Simulation summary

- ScSeF (No. 129): DFT (PBEsol) Debye temperature from elastic wave velocities 440.7 K
- Rb4TlF5 (No. 79): DFT (PBEsol) Debye temperature from elastic wave velocities 198.3 K